Computed values

With r2SCAN+rVV10 with HSE06 band edges, we obtain for a Te vacancy defect in AgCuAl₂Te₄ (I4̄2m) a number of unpaired electrons per defect of charge 0 of 0.00 and a number of unpaired electrons per defect of charge -1 of 1.
Calculations on Cr on the Sn site in Ca₂Al₂Sn₂O₉ (Pbcn) with r2SCAN with HSE06 band edges yield a number of unpaired electrons per defect of charge +2 of 0.00, a number of unpaired electrons per defect of charge +1 of 1, a number of unpaired electrons per defect of charge 0 of 2 and a number of unpaired electrons per defect of charge -1 of 3.
Calculations on Sn on the Bi site in Bi₂OS₂ (P4/nmm) (Wyckoff site 2c, atomic coordinates 0.25, 0.25, 0.63) with r2SCAN+rVV10 with HSE06 band edges yield a number of unpaired electrons per defect of charge +1 of 0.00, a number of unpaired electrons per defect of charge 0 of 1 and a number of unpaired electrons per defect of charge -1 of 0.00.
Calculations on interstitial O in MgTi2O2(PO4)2 (P21/c) with r2SCAN with HSE06 band edges yield a number of unpaired electrons per defect of charge +2 of 2, a number of unpaired electrons per defect of charge +1 of 1, a number of unpaired electrons per defect of charge 0 of 0.00 and a number of unpaired electrons per defect of charge -2 of 0.00.
With r2SCAN with HSE06 band edges, we obtain for Ge vacancy in TiGeO4 (Cmmm) a number of unpaired electrons per defect of charge +1 of 1, a number of unpaired electrons per defect of charge 0 of 0.00 and a number of unpaired electrons per defect of charge -4 of 0.00.
With r2SCAN+rVV10 with HSE06 band edges, we obtain for Br on Se's site in Cu2MoSe4 (P-42m) (remark: further charges may be stable) a number of unpaired electrons per defect of charge +1 of 0.00 and a number of unpaired electrons per defect of charge 0 of 1.
With r2SCAN with HSE06 band edges, we obtain for F on the S site in Na₂Ba₂UO₂S₄ (P1̄) (2i site at (0.32, 0.66, 0.82)) a number of unpaired electrons per defect of charge +1 of 0.00 and a number of unpaired electrons per defect of charge 0 of 1.
With r2SCAN+rVV10 with HSE06 band edges, we obtain for a Sb-on-Ga antisite defect in Ga₄SbAs₃ (P4̄3m) (remark: further charges may be stable) a number of unpaired electrons per defect of charge +2 of 0.00, a number of unpaired electrons per defect of charge +1 of 1 and a number of unpaired electrons per defect of charge 0 of 0.00.